Computed values

- Ti4RuNi3 in P4/mmm, Co substituting for Ni (site 2 of 3), 1 in 12: AM05 (remark: doubtful: it includes the strain energy of another functional's geometry) energy of substitution 0.0 eV
- Ti5Ni3 in P4/mmm, Ti-site Mn (MnTi) (14-fold site), on 1 of 20 sublattice sites: BEEF-vdW density of states N(E) averaged over approximately EF ± 0.4 eV 1.106 states/eV per atom
- Nb2WS4Se2 in Cm: HSE06+D3(BJ) (remark: doubtful: it includes the strain energy of another functional's geometry) E_f -1.0 eV per atom
- Mn2FeGaC in P2/m, B substituting for C, 1 in 6: DFT-PBEsol (remark: doubtful: it relaxed to a cell whose proportions differ from the given one's by over 8%) energy of substitution 0.6 eV